Computed values

[DFT-HSE06] ZB AsGa, complex formed by a N atom occupying an As lattice site and interstitial H, charge 0, spin 1/2, about C3v symmetry, nucleus: As with 4 Ga at 2.45 to 2.48 Å, 8.4 Å from the atom with the most spin, mean of 6 alike (remark: the isotropic part lacks core polarization; in a test radical the isotropic part was over 25% off the all-electron value): A_iso(⁷⁵As) = 3.59 MHz, b(⁷⁵As) (anisotropic hf term, A∥ = a + 2b) = 0.31 MHz